crystal; space group; functional; result
NaAg2Al3O6; C2/m, #12; DFT (PBEsol); "mean nearest-neighbour (NN) distance of sodium for a coordination number of 6 2.487 Å; mean nearest-neighbour (NN) distance of silver for a coordination number of 6 2.492 Å"
K2NaN9; C2/m; DFT (PBEsol); "mean nearest-neighbour (NN) distance of sodium for a coordination number of 6 2.541 Å; mean nearest-neighbour (NN) distance of potassium for a coordination number of 6 2.815 Å"